Calculated properties

Formula & Space group & Case & Method & Calculated E$_{g}$^dir [eV] \\
\hline
Ba$_{4}$Ti$_{2}$PtO$_{10}$ & Cmce, No. 64 & ε = +3% along [010], all other strain components zero & hybrid DFT (HSE06) & 3.694 \\
ScIn2GaO6 & R3 & -1% biaxial strain in the (0001) plane & DFT-PBE & 2.457 \\